DFT results

Task: estimate the HSE06 result for Ta on Hf's site next to interstitial H in HfZrO4 (Pc) (net spin 1 μB at charge -1 and 0 μB at charge -2, in a metastable form at charge -1) (remark: a lower electronic state was found; the host also self-traps holes; such values missed their lab check).
Answer: 0 K emission peak width (FWHM) for capture of a VBM hole by the -2 charge state 0.47 eV

Q: What does r²SCAN give for the silicon-magnesium pair (SiN–MgSi) in beta-Si3N4 (at the N site with 3 Si neighbors (average distance 1.74 Å), spin moment 1 μB in the +2 charge state and 0 μB in the +1 charge state, with the +1 charge state in a metastable structure) (remark: it has rearranged away from the named sites; a lower electronic state was found; such values missed their lab check)?
A: The PL FWHM (0 K, electron capture, initial charge +2) is 0.45 eV and the 0 K emission peak width (FWHM) for capture of a VBM hole by the +1 charge state is 0.53 eV.